Computed values

r2SCAN+rVV10 predicts that Mn2AlGe (manganese aluminum germanide) (space group I4mm) (remark: doubtful: the cells may be in different spin or electronic states, so their differences needn't come from the stated change) has a volume of 13.2 Å³/atom.
r2SCAN+rVV10 gives Nb3Co2Cu (space group P-3m1) (-2% uniaxial strain along [11-20]) a volume of 14.0 Å³/atom.